Simulation summary

Crystal; Symmetry; Theory; Formation energy [eV/atom]
LiNbIrAl; P-42m; DFT-PBEsol; -0.52